{"compound": "AgAu₂CaIn₃Y₂", "space_group": "Amm2, no. 38", "method": "r2SCAN meta-GGA", "V/N [A^3/atom]": 23.1}